Relaxed structures from a DFT study of Cl on S's site at the S core of the 30° Shockley partial in ZnS (F-43m)

They can include metastable forms and reference structures, such as a clean host or a free molecule. Learned potentials proposed many of the starting structures, and made any amorphous part.

The defect in the dipole's cell (ClS287Zn288, charge +3), relaxed in r2SCAN:
576
Lattice="20.4859 -18.6917 0.9476 19.2474 18.6917 -1.1336 0 0 15.2456" pbc="T T T"
Zn 12.671 9.686 -0.462
Zn 25.892 9.752 -0.528
S 12.693 12.036 -0.461
S 25.885 12.075 -0.489
S 21.544 5.829 -0.362
Zn 17.109 6.582 -0.364
Zn 23.726 6.632 -0.424
S 17.095 8.917 -0.399
S 23.706 8.956 -0.443
Zn 19.297 9.707 -0.395
S 19.314 12.042 -0.377
Zn 14.911 12.8 -0.39
Zn 21.512 12.838 -0.407
Zn 21.608 3.503 -0.276
S 21.565 15.174 -0.34
Zn 17.18 15.935 -0.304
S 17.409 -0.404 -0.053
S 24.024 -0.401 -0.078
Zn 19.598 0.383 -0.083
Zn 26.155 0.443 -0.108
Zn 13.183 0.423 -0.014
Zn 17.572 -2.733 0.105
Zn 24.207 -2.739 0.113
S 15.376 -3.511 0.197
S 28.754 -3.443 0.218
Zn 15.446 -5.846 0.263
Zn 28.741 -5.826 0.305
S 13.241 -6.597 0.393
Zn 11.025 -2.955 0.415
Cl 11.018 -0.547 0.441
Zn 8.832 -5.874 0.547
Zn 30.993 -2.774 0.539
S 8.822 -3.536 0.624
S 35.446 -3.546 0.626
Zn 4.513 -2.714 0.739
S 31.182 -0.398 0.808
S 37.783 -0.416 0.755
Zn 35.612 0.382 0.801
Zn 8.848 0.469 0.79
S 4.664 -0.377 0.855
Zn 2.464 0.405 0.913
S 35.752 2.711 0.981
S 9.297 2.709 1.148
Zn 4.826 3.523 1.073
Zn 31.469 3.604 1.112
S 31.444 5.902 1.181
Zn 7.104 6.626 1.221
Zn 29.255 0.63 1.315
S 29.253 2.876 1.346
Zn 11.559 3.399 1.439
S 11.554 5.75 1.411
Zn 27.017 6.687 1.354
S 27.01 8.998 1.367
Zn 24.795 12.853 1.431
S 24.848 5.86 1.478
Zn 13.766 6.552 1.494
Zn 20.424 6.602 1.54
S 13.772 8.897 1.453
S 20.404 8.933 1.51
Zn 15.982 9.682 1.504
Zn 22.596 9.729 1.468
S 16.006 12.024 1.516
S 22.605 12.06 1.494
Zn 18.213 12.813 1.531
S 16.093 2.691 1.61
S 22.731 2.717 1.635
Zn 18.299 3.482 1.636
Zn 24.885 3.543 1.555
S 18.227 5.811 1.551
S 18.265 15.152 1.595
Zn 20.469 15.956 1.571
S 20.734 -0.405 1.822
S 27.325 -0.382 1.826
Zn 22.902 0.395 1.81
Zn 16.317 0.373 1.853
S 23.1 -15.953 2.017
S 18.696 -3.515 2.004
S 25.36 -3.487 2.037
Zn 20.887 -2.736 1.984
S 14.108 -0.418 1.966
Zn 18.711 -15.178 2.055
S 18.767 -12.847 2.127
S 25.378 -12.833 2.104
Zn 20.971 -12.057 2.095
S 20.991 -9.721 2.119
Zn 23.195 -8.944 2.119
S 23.191 -6.602 2.089
Zn 18.761 -5.848 2.092
Zn 25.395 -5.84 2.124
Zn 14.298 -2.752 2.111
Zn 27.57 -2.75 2.086
Zn 14.41 -12.045 2.209
S 14.392 -9.728 2.245
S 27.621 -9.722 2.18
Zn 16.594 -8.956 2.168
S 16.565 -6.627 2.151
S 29.852 -6.608 2.229
Zn 29.837 -8.971 2.277
Zn 12.146 -5.859 2.327
Zn 9.966 -8.94 2.394
S 9.948 -6.615 2.444
Zn 32.077 -5.88 2.387
S 12.097 -3.502 2.377
S 32.115 -3.52 2.447
Zn 34.355 -2.771 2.533
S 5.587 -3.504 2.639
Zn 7.781 -2.743 2.568
S 7.958 -0.4 2.737
S 34.489 -0.423 2.695
Zn 32.357 0.428 2.735
Zn 38.89 0.39 2.664
S 1.341 -0.397 2.797
Zn 5.737 0.41 2.784
Zn 34.698 3.521 2.896
S 5.937 2.738 2.983
S 32.483 2.739 3
Zn 8.157 3.51 3.049
S 8.213 5.839 3.136
Zn 30.345 6.671 3.103
S 28.137 5.928 3.248
S 10.455 8.92 3.249
Zn 28.117 3.638 3.265
Zn 10.441 6.568 3.295
Zn 12.669 9.685 3.35
Zn 25.89 9.747 3.284
S 12.691 12.035 3.349
S 25.884 12.068 3.326
S 12.714 2.614 3.42
S 14.89 5.778 3.413
S 21.546 5.83 3.447
Zn 17.101 6.573 3.449
Zn 23.727 6.631 3.386
S 17.089 8.909 3.413
S 23.705 8.954 3.368
Zn 19.291 9.701 3.417
S 19.307 12.037 3.434
Zn 14.909 12.8 3.421
Zn 21.503 12.833 3.407
S 26.004 2.747 3.465
Zn 14.95 3.447 3.495
Zn 21.616 3.506 3.532
S 21.546 15.168 3.47
Zn 17.176 15.935 3.506
S 19.436 2.709 3.55
S 17.469 -0.416 3.733
S 24.024 -0.401 3.734
Zn 19.643 0.387 3.716
Zn 26.155 0.441 3.704
Zn 21.996 -15.168 3.924
S 22.012 -3.503 3.902
Zn 17.605 -2.745 3.91
Zn 24.208 -2.739 3.924
Zn 13.136 0.393 3.94
S 19.789 -15.968 3.954
S 22.065 -12.834 3.997
Zn 17.683 -12.061 4.039
Zn 24.272 -12.05 4.007
S 24.305 -9.71 4.029
Zn 19.888 -8.95 4.026
S 19.869 -6.615 4.001
S 26.527 -6.588 4.041
Zn 22.068 -5.842 3.988
S 15.423 -3.546 3.986
S 28.753 -3.442 4.029
S 15.478 -12.848 4.105
S 17.686 -9.732 4.07
Zn 26.515 -8.942 4.079
Zn 15.471 -5.878 4.066
Zn 28.739 -5.825 4.117
Zn 13.293 -8.99 4.164
S 13.28 -6.671 4.176
S 11.076 -9.71 4.283
Zn 8.836 -5.89 4.371
S 35.443 -3.547 4.436
Zn 11.018 -2.904 4.364
Zn 30.993 -2.775 4.35
S 8.821 -3.557 4.464
Zn 4.489 -2.719 4.555
S 31.183 -0.398 4.62
S 37.781 -0.415 4.561
Zn 35.609 0.382 4.611
S 4.602 -0.381 4.654
Zn 2.416 0.411 4.712
Zn 8.865 0.444 4.718
S 35.749 2.712 4.793
Zn 4.814 3.531 4.887
Zn 31.469 3.6 4.924
S 9.283 2.716 4.972
S 31.444 5.897 4.994
Zn 7.103 6.62 5.041
S 10.98 -0.571 5.09
Zn 29.256 0.628 5.127
S 29.253 2.874 5.158
S 11.552 5.756 5.22
Zn 27.015 6.678 5.166
S 27.004 8.988 5.179
Zn 24.786 12.842 5.244
Zn 11.553 3.407 5.274
S 24.846 5.857 5.289
Zn 13.766 6.553 5.307
S 13.771 8.898 5.263
S 20.403 8.934 5.321
Zn 15.981 9.682 5.315
Zn 22.596 9.726 5.28
S 16.003 12.024 5.327
S 22.597 12.054 5.306
Zn 18.21 12.812 5.343
S 16.122 2.698 5.416
S 22.732 2.717 5.447
Zn 18.321 3.494 5.444
Zn 24.886 3.541 5.367
S 18.234 5.819 5.361
Zn 20.43 6.606 5.351
S 18.257 15.151 5.406
Zn 20.459 15.957 5.385
S 20.738 -0.401 5.643
S 27.324 -0.383 5.639
Zn 16.448 0.394 5.646
Zn 22.907 0.395 5.626
S 14.307 -0.469 5.724
S 23.088 -15.949 5.828
S 18.704 -3.514 5.825
S 25.359 -3.485 5.849
Zn 20.893 -2.733 5.8
Zn 18.708 -15.177 5.866
S 18.764 -12.846 5.939
S 25.373 -12.828 5.914
Zn 20.968 -12.055 5.906
S 20.989 -9.719 5.931
Zn 23.193 -8.942 5.931
S 23.189 -6.6 5.901
Zn 18.764 -5.848 5.908
Zn 25.393 -5.838 5.936
Zn 14.365 -2.807 5.912
Zn 27.569 -2.75 5.898
Zn 14.412 -12.053 6.025
S 27.621 -9.725 5.993
Zn 16.593 -8.959 5.984
S 16.569 -6.63 5.974
S 29.851 -6.609 6.04
S 14.393 -9.738 6.068
Zn 29.835 -8.972 6.089
Zn 12.183 -6.014 6.115
S 12.228 -3.706 6.119
Zn 9.961 -8.965 6.207
Zn 32.076 -5.88 6.198
S 9.953 -6.646 6.256
S 32.114 -3.521 6.259
Zn 34.354 -2.771 6.345
Zn 7.732 -2.747 6.385
S 5.552 -3.521 6.45
S 7.744 -0.407 6.536
S 34.49 -0.423 6.507
Zn 32.358 0.427 6.548
Zn 38.876 0.391 6.477
S 1.323 -0.395 6.612
Zn 5.599 0.442 6.601
Zn 34.698 3.52 6.711
S 32.483 2.738 6.814
S 5.915 2.754 6.801
Zn 8.156 3.497 6.88
Zn 30.346 6.666 6.917
S 8.212 5.829 6.955
Zn 28.117 3.636 7.077
S 28.138 5.925 7.061
Zn 10.44 6.565 7.11
S 10.454 8.918 7.06
Zn 25.896 9.754 7.096
S 25.897 12.076 7.133
S 11.061 -0.588 7.217
S 12.775 2.652 7.203
S 14.906 5.801 7.222
Zn 23.731 6.635 7.199
S 17.094 8.918 7.224
S 23.71 8.957 7.179
Zn 12.668 9.684 7.161
Zn 19.295 9.705 7.229
S 12.691 12.035 7.161
S 19.306 12.039 7.246
Zn 14.909 12.799 7.233
Zn 21.502 12.833 7.219
S 26.004 2.747 7.279
Zn 14.984 3.474 7.302
Zn 21.621 3.51 7.345
S 21.55 5.834 7.259
Zn 17.113 6.585 7.262
S 21.536 15.167 7.283
Zn 17.175 15.936 7.32
S 19.442 2.713 7.364
Zn 19.651 0.392 7.547
Zn 26.156 0.441 7.518
S 17.48 -0.408 7.578
S 24.025 -0.4 7.55
Zn 13.196 0.382 7.568
Zn 21.988 -15.164 7.737
S 22.012 -3.502 7.72
Zn 17.613 -2.738 7.733
Zn 24.208 -2.738 7.738
S 19.782 -15.967 7.766
S 22.062 -12.83 7.808
Zn 24.269 -12.048 7.82
S 24.304 -9.708 7.84
Zn 19.887 -8.949 7.84
S 19.869 -6.614 7.818
Zn 22.068 -5.841 7.803
S 15.437 -3.542 7.83
S 28.753 -3.442 7.841
S 15.478 -12.849 7.924
Zn 17.683 -12.061 7.854
S 17.685 -9.731 7.888
Zn 26.514 -8.942 7.891
S 26.526 -6.588 7.853
Zn 15.47 -5.872 7.889
Zn 28.739 -5.825 7.928
Zn 13.297 -8.999 7.996
S 13.289 -6.685 8.023
Zn 11.072 -2.91 7.957
S 11.079 -9.716 8.099
Zn 8.848 -5.863 8.176
S 8.858 -3.529 8.24
S 35.442 -3.547 8.249
Zn 30.993 -2.774 8.163
Zn 4.478 -2.719 8.371
S 31.184 -0.398 8.433
S 37.78 -0.414 8.38
Zn 8.892 0.405 8.394
Zn 35.609 0.382 8.426
S 4.55 -0.384 8.488
Zn 2.382 0.417 8.539
S 35.748 2.712 8.608
Zn 4.804 3.537 8.707
Zn 31.469 3.601 8.738
S 9.335 2.661 8.763
S 31.445 5.899 8.809
Zn 29.257 0.629 8.941
Zn 7.103 6.62 8.855
S 29.254 2.875 8.972
S 11.559 5.75 9.025
Zn 27.018 6.685 8.978
S 27.01 8.995 8.99
Zn 24.796 12.853 9.049
Zn 11.598 3.392 9.071
S 24.849 5.86 9.102
Zn 13.769 6.556 9.116
S 13.773 8.902 9.074
S 20.408 8.937 9.132
Zn 15.982 9.685 9.127
Zn 22.6 9.73 9.091
S 16.004 12.026 9.14
S 22.605 12.059 9.114
S 16.12 2.704 9.228
Zn 24.887 3.543 9.18
S 18.238 5.82 9.172
Zn 20.433 6.608 9.163
Zn 18.211 12.814 9.156
S 18.258 15.152 9.221
Zn 20.461 15.957 9.202
S 22.733 2.719 9.261
Zn 18.317 3.491 9.256
Zn 16.34 0.383 9.448
Zn 22.907 0.397 9.444
S 14.164 -0.419 9.506
S 20.74 -0.401 9.469
S 27.325 -0.382 9.452
S 23.077 -15.945 9.641
Zn 20.892 -2.733 9.618
Zn 18.707 -15.176 9.681
S 25.37 -12.822 9.728
Zn 20.969 -12.055 9.72
S 20.989 -9.719 9.745
Zn 23.193 -8.942 9.744
S 23.189 -6.6 9.714
Zn 18.763 -5.845 9.725
Zn 25.394 -5.838 9.748
S 18.703 -3.511 9.651
S 25.36 -3.485 9.663
Zn 14.298 -2.75 9.703
Zn 27.57 -2.749 9.71
S 18.764 -12.845 9.754
Zn 14.412 -12.05 9.846
S 27.621 -9.726 9.804
Zn 16.594 -8.953 9.803
S 16.568 -6.625 9.798
S 14.396 -9.735 9.899
Zn 29.836 -8.972 9.9
S 29.852 -6.609 9.851
Zn 12.162 -5.89 9.908
S 12.139 -3.573 9.881
Zn 9.966 -8.945 10.014
Zn 32.076 -5.88 10.01
S 9.956 -6.626 10.062
S 32.115 -3.521 10.071
S 5.579 -3.511 10.247
Zn 34.355 -2.771 10.158
Zn 7.77 -2.713 10.172
S 7.821 -0.389 10.284
S 34.49 -0.423 10.321
Zn 38.876 0.391 10.299
S 1.322 -0.396 10.445
Zn 5.669 0.424 10.375
Zn 32.359 0.429 10.361
Zn 34.699 3.523 10.526
S 5.931 2.747 10.598
S 32.484 2.74 10.627
Zn 8.179 3.466 10.665
Zn 30.347 6.68 10.727
S 8.221 5.812 10.753
Zn 28.117 3.642 10.889
S 28.14 5.932 10.873
Zn 10.444 6.56 10.912
S 10.456 8.916 10.87
Zn 25.894 9.754 10.905
S 25.892 12.074 10.942
S 12.775 2.679 11.019
S 14.91 5.808 11.032
Zn 23.729 6.633 11.011
S 17.098 8.922 11.035
S 23.709 8.956 10.991
Zn 12.669 9.685 10.972
Zn 19.3 9.709 11.039
S 12.692 12.036 10.973
Zn 14.91 12.801 11.046
Zn 21.51 12.838 11.027
S 26.005 2.749 11.091
Zn 14.976 3.477 11.111
S 21.548 5.831 11.072
Zn 17.116 6.589 11.07
S 19.313 12.044 11.057
S 21.557 15.172 11.092
Zn 17.178 15.935 11.135
S 10.943 -0.528 11.245
S 19.433 2.711 11.178
Zn 21.614 3.506 11.158
Zn 26.156 0.443 11.331
S 17.429 -0.404 11.374
S 24.024 -0.4 11.366
Zn 12.997 0.37 11.395
Zn 19.611 0.387 11.351
S 22.012 -3.502 11.535
Zn 17.577 -2.733 11.54
S 19.783 -15.967 11.579
Zn 21.988 -15.165 11.554
S 22.063 -12.831 11.622
Zn 24.27 -12.047 11.635
S 19.869 -6.613 11.633
Zn 22.068 -5.841 11.616
S 15.387 -3.513 11.626
Zn 24.208 -2.738 11.552
S 15.479 -12.845 11.742
Zn 17.684 -12.059 11.669
S 17.687 -9.729 11.703
S 24.305 -9.707 11.652
Zn 19.889 -8.948 11.654
Zn 26.516 -8.941 11.701
S 26.528 -6.587 11.664
Zn 15.452 -5.844 11.696
Zn 28.741 -5.825 11.74
S 28.754 -3.442 11.652
Zn 13.284 -8.948 11.803
S 13.258 -6.625 11.821
Zn 11.008 -2.722 11.786
S 11.077 -9.7 11.909
Zn 8.842 -5.858 11.977
S 8.841 -3.54 12.046
Zn 30.994 -2.774 11.974
S 35.444 -3.546 12.061
Zn 4.504 -2.717 12.168
S 31.183 -0.397 12.243
S 37.783 -0.416 12.199
Zn 9.094 0.386 12.191
Zn 35.611 0.381 12.24
S 4.615 -0.38 12.29
Zn 2.432 0.41 12.35
S 35.752 2.71 12.419
Zn 4.822 3.528 12.505
Zn 31.47 3.608 12.548
S 9.316 2.698 12.588
S 31.445 5.908 12.619
Zn 7.11 6.616 12.649
Zn 29.258 0.633 12.751
S 29.255 2.879 12.782
Zn 11.559 3.413 12.847
S 11.561 5.767 12.841
Zn 27.016 6.687 12.789
S 27.008 8.998 12.802
S 24.848 5.859 12.914
Zn 13.772 6.561 12.923
S 13.776 8.906 12.886
S 20.408 8.937 12.944
Zn 15.986 9.687 12.938
Zn 22.6 9.732 12.901
S 22.608 12.062 12.926
Zn 24.799 12.857 12.856
S 16.108 2.702 13.043
Zn 24.882 3.542 12.991
S 18.234 5.818 12.984
Zn 20.43 6.606 12.975
S 16.009 12.029 12.951
Zn 18.216 12.816 12.967
S 18.27 15.154 13.031
Zn 20.476 15.958 13.01
S 22.728 2.717 13.073
Zn 18.307 3.489 13.07
S 14.135 -0.419 13.322
S 20.718 -0.402 13.272
S 27.328 -0.381 13.263
Zn 16.319 0.381 13.261
Zn 22.89 0.394 13.251
S 23.093 -15.949 13.449
Zn 20.877 -2.733 13.425
Zn 18.71 -15.179 13.494
S 25.377 -12.829 13.537
Zn 20.972 -12.057 13.533
S 23.193 -6.602 13.525
Zn 18.754 -5.841 13.533
S 18.683 -3.507 13.453
S 25.363 -3.486 13.473
Zn 14.284 -2.743 13.528
Zn 27.572 -2.749 13.521
S 18.768 -12.848 13.564
S 20.993 -9.722 13.556
S 27.624 -9.728 13.611
Zn 16.589 -8.942 13.61
Zn 23.196 -8.944 13.556
S 16.554 -6.612 13.601
Zn 25.396 -5.838 13.559
Zn 14.408 -12.028 13.653
S 14.385 -9.708 13.702
Zn 29.838 -8.975 13.71
S 29.853 -6.611 13.662
Zn 12.144 -5.857 13.723
S 12.097 -3.521 13.705
Zn 9.964 -8.938 13.826
Zn 32.077 -5.881 13.821
S 9.947 -6.617 13.874
S 32.114 -3.521 13.882
Zn 34.354 -2.771 13.969
Zn 7.78 -2.724 13.96
S 5.588 -3.503 14.063
S 7.927 -0.383 14.086
S 34.488 -0.424 14.132
Zn 38.897 0.388 14.109
Zn 5.734 0.418 14.179
Zn 32.357 0.43 14.171
S 1.35 -0.395 14.253
Zn 34.699 3.523 14.332
S 5.94 2.745 14.411
S 32.484 2.741 14.436
Zn 8.168 3.508 14.458
Zn 30.347 6.684 14.538
S 8.217 5.839 14.569
Zn 28.117 3.643 14.699
S 28.14 5.934 14.683
Zn 10.445 6.567 14.726
S 10.458 8.921 14.684
S 12.739 2.658 14.833
S 14.899 5.799 14.845
S 26.005 2.749 14.9
Zn 14.962 3.472 14.92
S 19.426 2.707 14.991
S 22.012 -3.504 15.337
S 19.793 -15.969 15.39
Zn 22 -15.17 15.362
S 22.068 -12.835 15.433
Zn 24.276 -12.053 15.444
S 19.87 -6.615 15.434
Zn 22.069 -5.843 15.423
S 15.48 -12.846 15.541
Zn 17.685 -12.06 15.475
S 17.688 -9.73 15.503
S 24.307 -9.712 15.464
Zn 19.89 -8.95 15.461
Zn 26.517 -8.943 15.509
S 26.529 -6.589 15.474
Zn 13.279 -8.929 15.613
S 11.076 -9.694 15.72
